DFT results

Within r²SCAN, Hf3Ni2Si2O4 (I4/mmm, #139) is found to have a magnetic moment of 0.00 μB/atom.